Computed values

amorphous SiO2 surface bearing 4.1 OH groups per nm², reaction [C2H3O2]* + Mo(cht)(CO)3 → [C2H3O2]Mo(cht)(CO)2* + CO (Mo(cht)(CO)3 = tricarbonyl(cycloheptatriene)molybdenum) at a full inhibitor layer of acetic acid (bound by AcOH + OH* → C2H3O2* + H2O; 3.4 per nm²), 1.45 nm² cell by r2SCAN+rVV10 (remark: an unconfirmed saddle; one patch of a glass that a learned potential made; the slab has a lower form) -> Bader charge of the reacting O atom at the transition state -1.25 e, Bader charge of the reacting Mo atom at the transition state 1.44 e, Bader charge of the reacting C atom at the transition state 1.04 e
amorphous Al2O3 surface bearing 7.2 OH groups per nm², reaction O-H* + MoO2Cl2 → O-MoO2Cl* + HCl at a full inhibitor layer of 1,2-ethanedithiol (bound by ethanedithiol + OH* → C2H5S2* + H2O; 2.7 per nm²), 1.11 nm² cell by r2SCAN+rVV10 (remark: one patch of a glass that a learned potential made; the slab has a lower form) -> Bader charge of the reacting O atom at the transition state -1.30 e, Bader charge of the reacting H atom at the transition state 0.47 e, Bader charge of the reacting Mo atom at the transition state 2.57 e, Bader charge of the reacting Cl atom at the transition state -0.50 e